{"compound": "Ir3Sn7", "space_group": "Im-3m", "method": "r²SCAN", "Ir 5d electron count per atom (filled states)": 8.1, "iridium 5d band centre (filled states only, Fermi level at zero) [eV]": -3.52, "Sn 5s electron count per atom (filled states)": 1.4, "tin 5s band centre (filled states only, Fermi level at zero) [eV]": -7.84, "Sn 5p electron count per atom (filled states)": 2.5, "tin 5p band centre (filled states only, Fermi level at zero) [eV]": -4.12}
{"compound": "PaCuBa3S6", "space_group": "Cc, no. 9", "method": "r2SCAN+rVV10", "Ba 5p electron count per atom (filled states)": 6.0, "centre of gravity of the occupied Ba 5p states with respect to the top of the valence band [eV]": -12.40, "Cu 3d electron count per atom (filled states)": 9.8, "centre of gravity of the occupied Cu 3d states with respect to the top of the valence band [eV]": -1.43, "Pa 6d electron count per atom (filled states)": 2.9, "Pa 5f electron count per atom (filled states)": 1.7}
{"compound": "Bi2Cd3Br2", "space_group": "P-1, no. 2", "method": "r2SCAN+rVV10", "Br 4p electron count per atom (filled states)": 5.6, "centre of gravity of the occupied Br 4p states with respect to the top of the valence band [eV]": -3.65}
{"compound": "C11H14N2OS", "space_group": "P-1, no. 2", "method": "r2SCAN+rVV10", "N 2p electron count per atom (filled states)": 3.7, "centre of gravity of the occupied N 2p states with respect to the top of the valence band [eV]": -6.10, "S 3p electron count per atom (filled states)": 4.4, "centre of gravity of the occupied S 3p states with respect to the top of the valence band [eV]": -1.16}
{"compound": "WIn2BiO8", "space_group": "Cmmm, no. 65", "method": "r²SCAN", "Bi 6s electron count per atom (filled states)": 1.5, "bismuth 6s band centre (filled states only, Fermi level at zero) [eV]": -8.88, "Bi 6p electron count per atom (filled states)": 1.1, "bismuth 6p band centre (filled states only, Fermi level at zero) [eV]": -4.91, "In 5s electron count per atom (filled states)": 0.5, "indium 5s band centre (filled states only, Fermi level at zero) [eV]": -6.05}
{"compound": "Ce2GeNbN5", "space_group": "Cmc21, no. 36", "method": "r²SCAN", "Ge 4p electron count per atom (filled states)": 1.1, "germanium 4p band centre (filled states only, Fermi level at zero) [eV]": -5.83, "Nb 4d electron count per atom (filled states)": 3.0, "niobium 4d band centre (filled states only, Fermi level at zero) [eV]": -4.56, "N 2p electron count per atom (filled states)": 4.0, "nitrogen 2p band centre (filled states only, Fermi level at zero) [eV]": -4.05}
{"compound": "FeBiSrBaO6", "space_group": "F-43m, no. 216", "method": "r2SCAN+U", "Fe 3d electron count per atom (filled states)": 5.6, "centre of gravity of the occupied Fe 3d states with respect to the top of the valence band [eV]": -6.06, "O 2p electron count per atom (filled states)": 5.2, "centre of gravity of the occupied O 2p states with respect to the top of the valence band [eV]": -2.52}
{"compound": "C8H5KO4", "space_group": "Pca21", "method": "r2SCAN+rVV10", "K 3p electron count per atom (filled states)": 6.0, "centre of gravity of the occupied K 3p states with respect to the top of the valence band [eV]": -11.17, "H 1s electron count per atom (filled states)": 0.6, "centre of gravity of the occupied H 1s states with respect to the top of the valence band [eV]": -5.73, "C 2p electron count per atom (filled states)": 2.6, "centre of gravity of the occupied C 2p states with respect to the top of the valence band [eV]": -4.64}
{"compound": "YZn", "space_group": "Cmcm", "method": "r²SCAN", "Y 4d electron count per atom (filled states)": 2.4, "yttrium 4d band centre (filled states only, Fermi level at zero) [eV]": -1.38, "Zn 3d electron count per atom (filled states)": 9.9, "zinc 3d band centre (filled states only, Fermi level at zero) [eV]": -7.14}
{"compound": "FeLa2Si3", "space_group": "Fmmm, no. 69", "method": "r²SCAN", "La 5d electron count per atom (filled states)": 2.2, "lanthanum 5d band centre (filled states only, Fermi level at zero) [eV]": -2.26, "La 4f electron count per atom (filled states)": 0.2, "lanthanum 4f band centre (filled states only, Fermi level at zero) [eV]": -1.55, "Fe 3d electron count per atom (filled states)": 6.7, "iron 3d band centre (filled states only, Fermi level at zero) [eV]": -2.34}
{"compound": "Ti3SiC", "space_group": "Pnma, no. 62", "method": "r²SCAN", "Ti 3d electron count per atom (filled states)": 2.9, "titanium 3d band centre (filled states only, Fermi level at zero) [eV]": -1.99, "Si 3p electron count per atom (filled states)": 3.2, "silicon 3p band centre (filled states only, Fermi level at zero) [eV]": -2.97, "C 2p electron count per atom (filled states)": 3.4, "carbon 2p band centre (filled states only, Fermi level at zero) [eV]": -3.42}
{"compound": "MgCr3S3O24Se3", "space_group": "P1, no. 1", "method": "r2SCAN+U", "Cr 3d electron count per atom (filled states)": 4.0, "centre of gravity of the occupied Cr 3d states with respect to the top of the valence band [eV]": -2.58, "Se 4p electron count per atom (filled states)": 1.4, "centre of gravity of the occupied Se 4p states with respect to the top of the valence band [eV]": -6.10, "S 3p electron count per atom (filled states)": 1.2, "centre of gravity of the occupied S 3p states with respect to the top of the valence band [eV]": -6.73}
{"compound": "FeYbLiF6", "space_group": "P-1, no. 2", "method": "r2SCAN+U", "Yb 5d electron count per atom (filled states)": 0.8, "centre of gravity of the occupied Yb 5d states with respect to the top of the valence band [eV]": -5.90, "Yb 4f electron count per atom (filled states)": 13.2, "centre of gravity of the occupied Yb 4f states with respect to the top of the valence band [eV]": -1.60, "Fe 3d electron count per atom (filled states)": 6.0, "centre of gravity of the occupied Fe 3d states with respect to the top of the valence band [eV]": -4.56}
{"compound": "BiLi3O4", "space_group": "P42/mnm, no. 136", "method": "r²SCAN", "Bi 6s electron count per atom (filled states)": 1.0, "centre of gravity of the occupied Bi 6s states with respect to the top of the valence band [eV]": -8.37, "Bi 6p electron count per atom (filled states)": 1.1, "centre of gravity of the occupied Bi 6p states with respect to the top of the valence band [eV]": -3.67, "O 2p electron count per atom (filled states)": 5.1, "centre of gravity of the occupied O 2p states with respect to the top of the valence band [eV]": -1.54}
{"compound": "NiFe2Cl8", "space_group": "C2/m", "method": "r2SCAN+U+rVV10", "Ni 3d electron count per atom (filled states)": 8.3, "centre of gravity of the occupied Ni 3d states with respect to the top of the valence band [eV]": -3.02, "Fe 3d electron count per atom (filled states)": 5.8, "centre of gravity of the occupied Fe 3d states with respect to the top of the valence band [eV]": -5.25, "Cl 3p electron count per atom (filled states)": 5.5, "centre of gravity of the occupied Cl 3p states with respect to the top of the valence band [eV]": -1.62}
{"compound": "Ba2FeIr3O12", "space_group": "R-3m", "method": "r²SCAN", "O 2p electron count per atom (filled states)": 4.9, "oxygen 2p band centre (filled states only, Fermi level at zero) [eV]": -3.88}
{"compound": "C5H10N7NaO2", "space_group": "P-1, no. 2", "method": "r2SCAN+rVV10", "H 1s electron count per atom (filled states)": 0.6, "centre of gravity of the occupied H 1s states with respect to the top of the valence band [eV]": -5.36}
{"compound": "C6H14O9", "space_group": "C2/c", "method": "r2SCAN+rVV10", "C 2p electron count per atom (filled states)": 2.7, "centre of gravity of the occupied C 2p states with respect to the top of the valence band [eV]": -4.20, "H 1s electron count per atom (filled states)": 0.5, "centre of gravity of the occupied H 1s states with respect to the top of the valence band [eV]": -4.97, "O 2p electron count per atom (filled states)": 4.4, "centre of gravity of the occupied O 2p states with respect to the top of the valence band [eV]": -3.68}
{"compound": "beta-PbO2", "method": "r²SCAN", "Pb 6s electron count per atom (filled states)": 0.9, "lead 6s band centre (filled states only, Fermi level at zero) [eV]": -6.81, "Pb 6p electron count per atom (filled states)": 0.9, "lead 6p band centre (filled states only, Fermi level at zero) [eV]": -3.05, "O 2p electron count per atom (filled states)": 4.9, "oxygen 2p band centre (filled states only, Fermi level at zero) [eV]": -1.79}
{"compound": "Sc4NiPt2Zn", "space_group": "R-3m", "method": "r²SCAN", "Sc 3d electron count per atom (filled states)": 1.9, "scandium 3d band centre (filled states only, Fermi level at zero) [eV]": -2.50, "Ni 3d electron count per atom (filled states)": 8.9, "nickel 3d band centre (filled states only, Fermi level at zero) [eV]": -1.88, "Pt 5d electron count per atom (filled states)": 9.0, "platinum 5d band centre (filled states only, Fermi level at zero) [eV]": -4.00}
{"compound": "MgY2Te3", "space_group": "R-3c, no. 167", "method": "r2SCAN+rVV10", "Y 4d electron count per atom (filled states)": 2.2, "Te 5s electron count per atom (filled states)": 1.7, "tellurium 5s band centre (filled states only, Fermi level at zero) [eV]": -12.59, "Te 5p electron count per atom (filled states)": 4.7, "tellurium 5p band centre (filled states only, Fermi level at zero) [eV]": -4.23}
{"compound": "PuLa3K4Te8", "space_group": "R-3m, no. 166", "method": "r2SCAN+rVV10", "Pu 5f electron count per atom (filled states)": 5.3, "centre of gravity of the occupied Pu 5f states with respect to the top of the valence band [eV]": -0.65, "Te 5s electron count per atom (filled states)": 1.7, "centre of gravity of the occupied Te 5s states with respect to the top of the valence band [eV]": -10.02, "Te 5p electron count per atom (filled states)": 4.8, "centre of gravity of the occupied Te 5p states with respect to the top of the valence band [eV]": -1.62}
{"compound": "CoScTe", "space_group": "F-43m", "method": "r²SCAN", "Te 5p electron count per atom (filled states)": 4.4, "centre of gravity of the occupied Te 5p states with respect to the top of the valence band [eV]": -4.76}
{"compound": "skutterudite Os4EuSb12", "method": "r2SCAN+rVV10", "Eu 5d electron count per atom (filled states)": 1.7, "Eu 4f electron count per atom (filled states)": 6.8, "europium 4f band centre (filled states only, Fermi level at zero) [eV]": -0.51, "Os 5d electron count per atom (filled states)": 7.3, "osmium 5d band centre (filled states only, Fermi level at zero) [eV]": -2.00, "Sb 5s electron count per atom (filled states)": 1.6}
{"compound": "D022 Al3Zr", "method": "r²SCAN", "Zr 4d electron count per atom (filled states)": 3.5, "zirconium 4d band centre (filled states only, Fermi level at zero) [eV]": -1.82, "Al 3p electron count per atom (filled states)": 2.1, "aluminum 3p band centre (filled states only, Fermi level at zero) [eV]": -3.10}
{"compound": "Ni4La3Si4", "space_group": "Immm, no. 71", "method": "r²SCAN", "La 5d electron count per atom (filled states)": 2.2, "lanthanum 5d band centre (filled states only, Fermi level at zero) [eV]": -2.54, "La 4f electron count per atom (filled states)": 0.2, "lanthanum 4f band centre (filled states only, Fermi level at zero) [eV]": -1.70, "Ni 3d electron count per atom (filled states)": 8.9, "nickel 3d band centre (filled states only, Fermi level at zero) [eV]": -1.95}
{"compound": "(H3O)Cr(H5O2)F5·2H2O", "space_group": "Pc", "method": "r2SCAN+U+rVV10", "Cr 3d electron count per atom (filled states)": 3.8, "centre of gravity of the occupied Cr 3d states with respect to the top of the valence band [eV]": -1.96, "O 2p electron count per atom (filled states)": 5.0, "centre of gravity of the occupied O 2p states with respect to the top of the valence band [eV]": -4.54, "H 1s electron count per atom (filled states)": 0.4, "centre of gravity of the occupied H 1s states with respect to the top of the valence band [eV]": -7.55}
{"compound": "Rh2Ba2Sb", "space_group": "C2/c, no. 15", "method": "r2SCAN+rVV10", "Sb 5p electron count per atom (filled states)": 3.8, "antimony 5p band centre (filled states only, Fermi level at zero) [eV]": -3.37}
{"compound": "LaZnBi2", "space_group": "I4/mmm", "method": "r2SCAN+rVV10", "La 5d electron count per atom (filled states)": 2.2, "La 4f electron count per atom (filled states)": 0.2, "lanthanum 4f band centre (filled states only, Fermi level at zero) [eV]": -1.51, "Zn 3d electron count per atom (filled states)": 10, "zinc 3d band centre (filled states only, Fermi level at zero) [eV]": -8.14, "Bi 6s electron count per atom (filled states)": 1.7}
{"compound": "Sr2NiRuZn6", "space_group": "R-3m", "method": "r²SCAN", "Ni 3d electron count per atom (filled states)": 9.1, "nickel 3d band centre (filled states only, Fermi level at zero) [eV]": -2.05, "Ru 4d electron count per atom (filled states)": 8.2, "ruthenium 4d band centre (filled states only, Fermi level at zero) [eV]": -1.93, "Zn 3d electron count per atom (filled states)": 10, "zinc 3d band centre (filled states only, Fermi level at zero) [eV]": -7.30}
{"compound": "IrMnGe", "space_group": "P-62m, no. 189", "method": "r²SCAN", "Ge 4p electron count per atom (filled states)": 3.0, "germanium 4p band centre (filled states only, Fermi level at zero) [eV]": -4.75}
{"compound": "Ba2GdB2O6Cl", "space_group": "P21/m, no. 11", "method": "r²SCAN", "B 2p electron count per atom (filled states)": 1.1, "centre of gravity of the occupied B 2p states with respect to the top of the valence band [eV]": -4.02, "O 2p electron count per atom (filled states)": 5.0, "centre of gravity of the occupied O 2p states with respect to the top of the valence band [eV]": -2.37, "Cl 3p electron count per atom (filled states)": 5.8, "centre of gravity of the occupied Cl 3p states with respect to the top of the valence band [eV]": -2.10}